WC gives SiO2 (silica) (P6222) an energy relative to the Pna21 phase of 6.39 meV/atom. PBE+D3 predicts that ZnSiN2 (zinc silicon nitride) (P3m1) (remark: doubtful: it includes the strain energy of another functional's geometry) has an energy relative to the Pna21 phase of 334.7 meV/atom. LAK gives MgGeN2 (magnesium germanium nitride) (I-42d) an energy relative to the Pna21 phase of 26.46 meV/atom. PBE+D3 predicts that Al2O3 (alumina) (R-3) (remark: doubtful: it includes the strain energy of another functional's geometry) has an energy relative to the Pna21 phase of 47.46 meV/atom. DFT-r2SCAN predicts that MgSiN2 (magnesium silicon nitride) (R-3m) (remark: doubtful: it includes the strain energy of another functional's geometry) has an energy relative to the Pna21 phase of 292.7 meV/atom. rigid-ion Morse (force field) gives Sc2O3 (scandium oxide) (R-3) an energy relative to the Pna21 phase of 20.71 meV/atom. MS2 predicts that LiGaO2 (lithium gallate) (P4/mmm) (remark: doubtful: it includes the strain energy of another functional's geometry) has an energy relative to the Pna21 phase of 136.3 meV/atom. revPBE predicts that MgSiSb2 (R-3m) (remark: doubtful: it includes the strain energy of another functional's geometry) has an energy relative to the Pna21 phase of 139.3 meV/atom.